Simulation summary

rhombohedral BiCsTe2 (R-3m, #166)
functional: r²SCAN+rVV10
formation energy: -0.74 eV/atom

trigonal Ta2SnIn2Rb4O12 (P-3m1, #164)
functional: r2SCAN meta-GGA
magnetic moment: 0.00 μB/atom